Simulation summary

r2SCAN+rVV10 gives the band of the torsion of OH bonded to Mo (one mode per cell) at the reacting site before the step O-MoCl3(OH)* + H2O → O-MoCl2(OH)2* + HCl (earlier: MoCl5 binds at O-H and loses Cl as HCl, then H2O replaces the grafted group's Cl with OH, releasing HCl) on SiO$_2$(101) (α-cristobalite, 4.9 single silanols/nm²) (slab model with a cell area of 1.6 nm²) (remark: not checked against measurements; less sure, as it couples to atoms that were held) an infrared intensity I$_⊥$ (per cell, field perpendicular to the surface plane) of 53 km/mol.